First-principles data

monoclinic Ba2CoTiO6 (C2/m)
functional: r²SCAN+U
elastic tensor component C46: -11.1 GPa

rhombohedral CaNiGaSi (R3m)
functional: r2SCAN meta-GGA
DOS(EF): 0.38 per eV per atom

orthorhombic Ag2CuBrCl2 (Cmc2_1)
functional: r²SCAN+rVV10
Cl quadrupolar coupling constant CQ (absolute value): 15.6 MHz
highest ν_NQR(Cl): 8.23 MHz

tetragonal CaFe4Si6 (I-42m)
functional: r2SCAN meta-GGA
mean atomic volume: 14 Å³/atom

tetragonal SrCu3Ge (P4/nmm)
functional: r2SCAN meta-GGA
R at λ = 450 nm: 53 %
R at λ = 550 nm: 62 %
R at λ = 633 nm: 64 %
R at λ = 650 nm: 63 %

orthorhombic Na2ReN3 (Cmc2_1)
functional: r2SCAN meta-GGA
formation energy from the elements: -0.4 eV atom⁻¹

monoclinic Sr6AsN2Cl3 (C2/m)
functional: r²SCAN+rVV10
average Bader charge of Sr: 1.44 e
average Bader charge of As: -1.97 e
average Bader charge of N: -2.02 e
average Bader charge of Cl: -0.88 e

monoclinic Sc4Mo2C3S3 (C2/c)
functional: HSE06 hybrid DFT
calculated band-gap energy: 0.0 eV

cubic C14H24Cl12MnN8Nb6 (Fm-3m)
functional: r²SCAN+rVV10
average Bader charge of Mn: 1.62 e
average Bader charge of Nb: 1.39 e
average Bader charge of C: 0.45 e
average Bader charge of N: -1.35 e
average Bader charge of H: 0.08 e
average Bader charge of Cl: -0.62 e

Bi2MgTiO6 (P1)
functional: r2SCAN meta-GGA
bulk-to-shear modulus ratio: 1.69
longitudinal wave speed cL: 3.90 km/s
transverse speed of sound: 2.24 km/s
average sound velocity: 2.49 km/s
ΘD: 310 K
κ_min: 0.82 W m-1 K-1

trigonal CoN2F2 (P-3m1)
functional: r²SCAN+rVV10
E_hull: 69 meV/atom
E_coh: 4.58 eV atom⁻¹
theoretical density: 3.05 g/cc

rhombohedral Sc4MgPdGa2 (R-3m)
functional: r2SCAN meta-GGA
calculated band-gap energy: 0.0 eV

Rb2Mn2USe6 (C2/m)
functional: r²SCAN+rVV10
average Bader charge of Rb: 0.80 e
average Bader charge of Mn: 1.20 e
average Bader charge of U: 2.00 e
average Bader charge of Se: -1.00 e

orthorhombic NiCu5Al2 (Pbam)
functional: r2SCAN meta-GGA
wavelength of the reflectance dip: 480 nm
reflectance at the local minimum of the reflection spectrum: 46 %

monoclinic CaTi3O(PO4)3 (P2_1/m)
functional: r²SCAN+U
E_hull: 12 meV/atom
theoretical density: 3.24 g/cc

tetragonal Fe2CoPtN (P4/mmm)
functional: r2SCAN meta-GGA
magnetization: 1.60 T
P(EF): -65 %